MACE-MPA-0 (machine-learned potential) predicts that a sheet of NbWS4 (space group Cm, No. 8) (thickness 1 layer) (remark: doubtful: it includes the strain energy of another functional's geometry) has a formation energy of -0.93 eV/atom. DFT (LDA) predicts that SnCSi6 (space group Pm) has a formation energy of 0.18 eV/atom.